Calculated properties

When boron at the silicon position in zirconium disilicide in Cmcm (Si 4c site with nearest-neighbor Si at 2.60 Å) is calculated with DFT (PBEsol) (remark: not checked against measurements), the defect formation energy relative to the lowest-energy B site at the Zr-rich limit where a native defect becomes spontaneous is 1.22 eV, the defect formation energy relative to the lowest-energy B site at the Si-rich limit where a native defect becomes spontaneous is 1.22 eV and the relative formation energy of B (most stable site = 0) at chemical potentials midway between the two limits is 1.22 eV.

We ran DFT (PBEsol) on boron at the silicon position in vanadium disilicide in P6_222 (remark: not checked against measurements) and found that its defect formation energy relative to the lowest-energy B site at the V-rich limit where a native defect becomes spontaneous is 0.00 eV, its defect formation energy relative to the lowest-energy B site at the Si-rich limit where a native defect becomes spontaneous is 0.83 eV and its relative formation energy of B (most stable site = 0) at chemical potentials midway between the two limits is 0.00 eV.